Simulation summary

| formula | system | method | remark | (+2/+1) charge transition level above the VBM of amorphous InGaZnO4 [eV] |
|---|---|---|---|---|
| N_O accompanied by added H near the interface of an a-SiO2 layer on a-InGaZnO4 (model #2) | z = 3.5 Å into amorphous InGaZnO4, with z = 0 at interface 2 | DFT-HSE06 | one site in one model; a metastable level; the glass itself may hold the carrier; the passivant doesn't stay bonded at the defect; includes a wider rearrangement of the stack; this method missed its lab check | 0.45 |